DFT results

According to r2SCAN, C2 Si1 Ti3 (space group P6₃/mmc) has an axial strain εa (%) at a volume strain of 1% of 0.34 and a Δc/c0 in percent at a ΔV/V0 of 1% of 0.33.
According to r2SCAN, Zr2S3 (space group C2/m) has an axial strain εa (%) at a volume strain of 1% of 0.32, a Δb/b (%) per 1% ΔV/V of 0.30 and a Δc/c0 in percent at a ΔV/V0 of 1% of 0.36.
At the r2SCAN level, Be1 S4 Zn3 (space group R3m) shows an axial strain εa (%) at a volume strain of 1% of 0.35 and a Δc/c0 in percent at a ΔV/V0 of 1% of 0.30.
According to r2SCAN, Be1 Mg1 O2 (space group Pna2₁) has an axial strain εa (%) at a volume strain of 1% of 0.38, a Δb/b (%) per 1% ΔV/V of 0.26 and a Δc/c0 in percent at a ΔV/V0 of 1% of 0.37.
At the r2SCAN level, C6 Ca1 (space group R3̄m) shows an axial strain εa (%) at a volume strain of 1% of 0.11 and a Δc/c0 in percent at a ΔV/V0 of 1% of 0.78.
At the r2SCAN level, SrMgB2O5 (space group P21/c) shows an axial strain εa (%) at a volume strain of 1% of 0.70, a Δb/b (%) per 1% ΔV/V of 0.18 and a Δc/c0 in percent at a ΔV/V0 of 1% of 0.11.
At the r2SCAN level, Ru2 Si1 (space group Pnma) shows an axial strain εa (%) at a volume strain of 1% of 0.44, a Δb/b (%) per 1% ΔV/V of 0.29 and a Δc/c0 in percent at a ΔV/V0 of 1% of 0.27.
According to r2SCAN, Co1 Fe1 P1 (space group Pnma) has an axial strain εa (%) at a volume strain of 1% of 0.59, a Δb/b (%) per 1% ΔV/V of 0.27 and a Δc/c0 in percent at a ΔV/V0 of 1% of 0.14.
According to r2SCAN, Ba1 O5 Pd1 Y2 (space group P4/mbm) has an axial strain εa (%) at a volume strain of 1% of 0.36 and a Δc/c0 in percent at a ΔV/V0 of 1% of 0.28.
At the r2SCAN level, O5 Sr3 Ti1 (space group I4/mcm) shows an axial strain εa (%) at a volume strain of 1% of 0.40 and a Δc/c0 in percent at a ΔV/V0 of 1% of 0.20.
At the r2SCAN level, Al1 Mg1 N1 O1 (space group Pca2₁) shows an axial strain εa (%) at a volume strain of 1% of 0.30, a Δb/b (%) per 1% ΔV/V of 0.35 and a Δc/c0 in percent at a ΔV/V0 of 1% of 0.36.
At the r2SCAN+rVV10 level, Ba2 Bi3 (space group Immm) shows an axial strain εa (%) at a volume strain of 1% of 0.33, a Δb/b (%) per 1% ΔV/V of 0.32 and a Δc/c0 in percent at a ΔV/V0 of 1% of 0.35.